Task: estimate the PBEsol result for Sb2TiAlO6 (No. 25) (at 2.5 GPa).
Answer: longest Al bond length in the first coordination shell 1.913 angstrom and (V − V_0)/V_0 -2.469 %

Q: What does r2SCAN give for InGaAl2As2Sb2 (No. 6) ((001) plane strained biaxially by -1.2%)?
A: The longest Al bond length in the first coordination shell is 2.644 angstrom and the strain perpendicular to the (001) plane is 0.633 %.

Task: estimate the PBEsol result for GaAlO3 (No. 31) ((001) plane strained biaxially by +1%).
Answer: longest Al bond length in the first coordination shell 1.813 angstrom and strain perpendicular to the (001) plane -0.018 %

Q: What does PBE give for Al4N3F3 (No. 5) ((001) plane strained biaxially by +1%)?
A: The longest Al bond length in the first coordination shell is 2.183 angstrom and the strain perpendicular to the (001) plane is -0.540 %.

Q: What does PBEsol give for Ga2AlAs3 (No. 44)?
A: The longest Al bond length in the first coordination shell is 2.459 angstrom.

Task: estimate the PBE result for Mo12Pt2AgAl (No. 10) ((010) plane strained biaxially by -3%).
Answer: longest Al bond length in the first coordination shell 2.820 angstrom and strain perpendicular to the (010) plane 2.019 %

Q: What does PBE give for InGa2AlO6 (No. 8) ((001) plane strained biaxially by +1.6%)?
A: The longest Al bond length in the first coordination shell is 1.855 angstrom and the strain perpendicular to the (001) plane is -1.090 %.

Task: estimate the PBE result for Ti6Co3Al7 (No. 25).
Answer: longest Al bond length in the first coordination shell 2.944 angstrom